First-principles data

Within BLYP, the (101) surface of tetragonal rubidium hexaiodopalladate (I4/m) (6.3 Å thick film) is found to have a calculated band gap E_g of 0.58 eV.